Computed values

rev-vdW-DF2 predicts that an antiparallel bilayer of CdI2-type ZnBr2 on GaSe in AbbA CbA stacking (sites lettered from the bottom, anions in capitals, strained to a common lattice) (remark: not checked against measurements; sensitive to the choice of valence shells) has a ΔE<sub>stack</sub> w.r.t. AbbA BaC of -1.78 meV per unit cell and an interlayer gap Δz between the interfacial atomic planes of 3.226 Å. optB86b-vdW predicts that an antiparallel bilayer of CdCl2 on GaSe midway between AbbA BaC and AbbA CbA stacking (sites lettered from the bottom, anions in capitals, strained to a common lattice) (remark: not checked against measurements; sensitive to the choice of valence shells) has a ΔE<sub>stack</sub> w.r.t. AbbA BaC of 12.70 meV per unit cell and an interlayer gap Δz between the interfacial atomic planes of 3.227 Å. r2SCAN+rVV10 predicts that a bilayer of ZrSSe (S-Zr-Se from the bottom) on GaSe in AbbA AcB stacking (sites lettered from the bottom, anions in capitals, strained to a common lattice) (remark: not checked against measurements) has a ΔE<sub>stack</sub> w.r.t. AbbA BaC of 61.04 meV per unit cell, an interlayer gap Δz between the interfacial atomic planes of 3.744 Å and a potential step ΔV (upper minus lower vacuum) of -184.4 mV. optB86b-vdW predicts that a bilayer of HfSSe (Se-Hf-S from the bottom) on GaSe midway between AbbA BaC and AbbA CbA stacking (sites lettered from the bottom, anions in capitals, strained to a common lattice) (remark: not checked against measurements; sensitive to the choice of valence shells) has a ΔE<sub>stack</sub> w.r.t. AbbA BaC of 7.27 meV per unit cell and an interlayer gap Δz between the interfacial atomic planes of 3.260 Å.